According to rev-vdW-DF2, the band of the bend of OH bonded to Hf and Si (one mode per cell) at the reacting site after the step O-HfCl3* + iPrOH → O-HfCl2(OiPr)* + HCl (earlier: HfCl4 binds at O-H and loses Cl as HCl) on α-cristobalite SiO$_{2}$(101) surface with 4.9 single silanol groups per nm² (simulation cell of 1.6 nm²) (remark: such values missed their lab check in r2SCAN+rVV10; the product may have lower forms) has a harmonic wavenumber of 1089 cm-1.
At the r²SCAN level, a Zn atom (bonded to 4 O; 3.32 Å from the defect) at interstitial H (charge +1; as a hydroxyl; nearest metals In at 2.6 Å, In at 2.6 Å, In at 2.8 Å, Zn at 2.9 Å and Zn at 3.1 Å) in amorphous oxide of In and Zn in the atomic ratio 1:1 (remark: not checked against measurements; a learned potential made the glass; without the cell's charged background, about 0.2 eV higher per unit of positive charge; with the core hole its sign may differ) shows an initial-state Zn 1s binding-energy shift (relative to its element's mean in the defect-free film) of -0.16 eV and an initial-state Zn 1s binding-energy shift (relative to the same atom without the defect) of -0.10 eV.
According to LAK on r²SCAN geometries, a Ga atom (bonded to 4 O at 1.88 to 1.90 Å) in amorphous oxide of In and Ga in the atomic ratio 1:5 (melt-quench model no. 5, without defects) (remark: such values missed their lab check; a learned potential made the glass) has a quadrupole coupling C_Q of ⁷¹Ga of -17.1 MHz.
At the HSE06 level, the nitrogen–silicon complex (N$_{O}$–Si$_{Al}$) in θ-Al$_{2}$O$_{3}$ (C2/m, No. 12) (lowest formation energy configuration for each q) (remark: the supercell may bias an open shell's anisotropy; its two charges lie on unlike sites or axes; not checked against measurements) shows a transition level above the valence band top at a hydrostatic volume change of -1.5% (+1/0) of 1.642 eV, a transition level above the valence band top at a hydrostatic volume change of +1.5% (+1/0) of 1.678 eV, a transition level above the valence band top at -2% biaxial strain in the (001) plane (+1/0) of 1.588 eV, a transition level above the valence band top at +2% biaxial strain in the (001) plane (+1/0) of 1.765 eV, a transition level above the valence band top at -1% strain under uniaxial stress along [100] (+1/0) of 1.661 eV and a transition level above the valence band top at +1% strain under uniaxial stress along [100] (+1/0) of 1.661 eV.
At the LAK with a full core hole on r²SCAN geometries level, an O atom (neighbours Ga at 1.84 Å (which has 4 O), Zn at 1.87 Å (3 O), Zn at 1.91 Å (4 O); 3.33 Å from the defect) at an O vacancy (charge 0; the missing O was bonded to 2 In and 1 Zn; nearest metals In at 1.9 Å, Zn at 2.3 Å, Zn at 2.6 Å, In at 2.7 Å and Zn at 3.2 Å) in a-In–Ga–Zn–O with cation ratio In:Ga:Zn = 2:1:2 (convolved with a 1 eV broadening function, energies calibrated on the observed peak of ZnO) (remark: not checked against measurements; a learned potential made the glass; it may ionize in a larger cell) shows a peak cross-section of the O K-edge absorption (1st of 3 peaks) of 0.82 Mb, a peak cross-section of the O K-edge absorption (2nd of 3 peaks) of 0.85 Mb and a peak cross-section of the O K-edge absorption (3rd of 3 peaks) of 0.45 Mb.
At the RPBE on r²SCAN geometries level, interstitially incorporated Nb in amorphous Ta$_{50}$Si$_{20}$N$_{30}$ (inserted into the largest voids, then relaxed, average over sites) (remark: the same calculation in r2SCAN missed its lab check; a learned potential made the glass; an estimate, as the glass settled further at some sites; single hops understate the barrier to diffusion) shows a solution energy at the easiest hop's saddle (against bulk Nb) of 1.67 eV.
At the r²SCAN level, the carbon–strontium complex (C$_{O}$–Sr$_{Hf}$) in monoclinic HfO$_{2}$ (lowest formation energy configuration for each q) (remark: the pair may not be bound; the supercell may bias an open shell's anisotropy; not checked against measurements) shows a lowest principal value of the elastic dipole (positive if it expands the crystal) (charge -3, Fermi level at the valence band top) of 20.9 eV, a middle principal value of the elastic dipole (positive if it expands the crystal) (charge -3, Fermi level at the valence band top) of 28.5 eV and a highest principal value of the elastic dipole (positive if it expands the crystal) (charge -3, Fermi level at the valence band top) of 37.9 eV.
According to ωB97M-V//r²SCAN+rVV10, the ligand transfer Cl* + BBr3 → Br* + BClBr2, which hands Br to a top Cu atom (originally bonded to 3 Cl) on (110) CuCl (cell area 1.60 nm²) (remark: not checked against measurements; the ligand ends on another atom; the whole slab distorted, so it may not be the real surface) has a reaction energy (from the separated reactants to the separated products) of -0.24 eV.
At the PBEsol level, the band of the rock of NH2 bonded to Si (the 2nd highest in wavenumber of 3 such; one mode per cell) at the reacting site after the step N-H* + Hf(NMe2)4 → N-Hf(NMe2)3* + HNMe2 on β-Si3N4(0001) with 6.0 NH2 and 6.0 NH per nm² (1.5 nm² cell) (remark: not checked against measurements; the product may have lower forms; rough, from few k-points) shows an infrared intensity (per cell, summed over both in-plane directions) of 96 km/mol.
According to r²SCAN on r²SCAN+rVV10 geometries, a free-standing (101) film of 6 cation layers cut from anatase (I41/amd) TiO2 (2×1 cell, bare, doped with 2 N for O and 1 O vacancy per 39 Å² cell, dopants in the second cation layer) (remark: not checked against measurements) has a solution energy (taking up NH3 and giving off H2O) of 2.640 eV per N and a change on doping in the vacuum-level step (face near the dopants minus far face) of -0.07 eV.
At the harmonic transition-state theory on r²SCAN+rVV10//rev-vdW-DF2 level, the reaction Rh(acac)(cod)* → Rh(CH3C(O)CHC(CH2)O)(cod)* + H* on Rh(211) precovered with 5.6 Al per nm² (1.78 nm² cell, acac: acetylacetonate, cod: 1,5-cyclooctadiene) (remark: the same calculation in rev-vdW-DF2 missed its lab check on clean surfaces' barriers; it may split as it lands; the slab's lower magnetic state isn't used; may be too fast, as any rise to the separated fragments isn't counted) shows a log10 of the forward rate constant in s⁻¹ (200 °C) of 8.4, a log10 of the forward rate constant in s⁻¹ (300 °C) of 9.2 and a log10 of the forward rate constant in s⁻¹ (400 °C) of 9.8.
At the RPBE//r²SCAN+rVV10 level, the reaction Ga(OiPr)2* + F* + iPrOH(g) → Ga(OiPr)3* + HF(g) at a top Ga atom (originally bonded to 5 F) on fivefold-coordinated site on GaF$_{3}$(01$\bar{1}$2) (cell area 2.01 nm²) (remark: not checked against measurements; a state is an ion pair, not a neutral adsorbed molecule; a state may be metastable) shows a reaction energy of the ligand's uptake of 0.47 eV.
At the rev-vdW-DF2 level, *AlH(CH$_{2}$CHCH$_{2}$) → *AlH + *CH$_{2}$CHCH$_{2}$ on the Al-terminated (100) facet of NiAl (remark: this method missed its lab check; no saddle, as the path falls straight to the products) shows an energy of the proposed path's top above the adsorbed reactant of 0.04 eV.
At the r²SCAN+rVV10//rev-vdW-DF2 level, the reaction SiI$_{2}$OCH$_{3}$* → SiIOCH$_{3}$* + I* on Si-terminated ZrSi$_{2}$(021) (axes c < a < b) (remark: the same calculation in rev-vdW-DF2 missed its lab check) shows an activation barrier from the adsorbed reactant of 0.21 eV.
At the r²SCAN+rVV10 level, P42/nmc tetragonal Hf$_{0.5}$Zr$_{0.5}$O$_{2}$, Ho on 6.25% of cation sites, compensating O vacancies on 1.56% of O sites (zero external stress, random alloy modelled by one Hf$_{15}$Zr$_{15}$Ho$_{2}$O$_{63}$ SQS) shows a mean bond length of O of 2.159 Å.
According to PBEsol, F diffusion along the Σ7 (321)[-111] symmetric tilt grain boundary in bcc Mo (remark: the same calculation in r2SCAN missed its lab check) has an activation energy including any defect formation (along [-111]) of 0.46 eV, an activation energy including any defect formation (along [1-45]) of 2.61 eV, an activation energy in the easiest direction minus the bulk's of -0.19 eV and an activation energy in the easiest direction minus the bulk's, plus the segregation energy of -2.76 eV.
At the HSE06 level, the aluminum–nitrogen complex (Al$_{Si}$–N$_{O}$) in sinoite (Si$_{2}$N$_{2}$O) (lowest formation energy configuration for each q) (remark: the pair may not be bound; the supercell may bias an open shell's anisotropy; not checked against measurements) shows a transition level above the valence band top at a hydrostatic volume change of -1.5% (-1/-2) of 3.515 eV, a transition level above the valence band top at a hydrostatic volume change of +1.5% (-1/-2) of 3.509 eV, a transition level above the valence band top at -2% biaxial strain in the (001) plane (-1/-2) of 3.581 eV, a transition level above the valence band top at +2% biaxial strain in the (001) plane (-1/-2) of 3.482 eV, a transition level above the valence band top at -1% strain under uniaxial stress along [100] (-1/-2) of 3.562 eV and a transition level above the valence band top at +1% strain under uniaxial stress along [100] (-1/-2) of 3.455 eV.
At the PBEsol level, the band of the Ir-O stretch of O bonded to Ir and Mo (one mode per cell) at the reacting site after the step MoO2Cl* → MoO2* + Cl* (earlier: MoO2Cl2 dissociates at its bond to Cl) on clean Ir(111) surface (simulation cell of 1.0 nm²) (remark: not checked against measurements; the product may have lower forms) shows an infrared intensity (per cell, field normal to the surface) of 5.3 km/mol.
According to HSE06, the manganese–hydrogen complex (Mn$_{Ga}$–H$_{i}$) in alpha-GaN (total spin moment of 4 μB in the +1 charge state and 5 μB in the 0 charge state) has a mass-weighted displacement ΔQ between the charge states (+1/0) of 1.74 amu^½ Å and a largest displacement of an atom between the charge states (+1/0) of 0.19 Å.
At the r²SCAN+rVV10 with HSE06 band edges level, gold replacing lead (Au$_{Pb}$) in rock-salt PbSe (dopant-favourable growth limit, (Δμ_Au, Δμ_Pb) = (0, -1.16) eV with respect to the elements) (remark: not checked against measurements) shows a formation energy with Fermi level at valence band top (charge +1) of 1.45 eV, a formation energy with Fermi level at valence band top (charge -1) of 1.00 eV and a formation energy with Fermi level in mid gap of 0.64 eV.
According to r²SCAN+rVV10, Si(OEt)4 adsorbed on Si0.5Ge0.5(100), with OH on each dimer's Si and H on its Ge, on alternate sides of the row (non-dissociative adsorption, θ = 0.82 nm⁻²) (remark: one random arrangement of the alloy) has a shortest hydrogen bond (O-H···O, from the surface's H to the acceptor) of 1.79 Å, a largest change in C-O bond length on adsorption of 0.020 Å and a largest change in Si-O bond length on adsorption of 0.019 Å.
At the HSE06 level, titanium replacing zinc (Ti$_{Zn}$) in zinc-blende ZnS (remark: less sure for a partly filled d or f shell; the host's gap may be too narrow; this method missed its lab check) shows a transition level above valence band (+2/+1) of 0.61 eV, a transition level below conduction band (+2/+1) of 2.77 eV, a transition level above valence band (+1/0) of 1.88 eV and a transition level below conduction band (+1/0) of 1.49 eV.
According to r²SCAN+rVV10, the reaction Ga-O + HBr → Ga-Br + H-O of one molecule with one Ga-O bond in Ga$_{2}$O$_{3}$ in the amorphous state (single typical site: bond length 1.84 Å, Ga under attack with 4 O neighbors, departing O with 3 Ga neighbors and angles to the bond of 114° and 114°) (remark: this method missed its lab check on reaction energies; a learned potential made the glass; other bonds change too; the search is unsure in glasses with a metal; the molecule falls apart with no barrier; the attacked bond doesn't fully break; includes a lasting rearrangement of the glass) has a reaction energy (from the free gas and the empty glass, negative if favourable) of 1.27 eV.
At the binary-encounter-Bethe (BEB) theory on G0W0 levels//ωB97X-D3(BJ) level, gaseous Ti(SH)3 (name: tris(sulfanyl)titanium) (remark: not checked against measurements) shows a total electron-impact ionization cross section at 10 eV of 0.0603 Å², a total electron-impact ionization cross section at 12 eV of 1.30 Å², a total electron-impact ionization cross section at 15 eV of 3.95 Å², a total electron-impact ionization cross section at 20 eV of 8.05 Å², a total electron-impact ionization cross section at 30 eV of 13.1 Å² and a total electron-impact ionization cross section at 50 eV of 16.3 Å².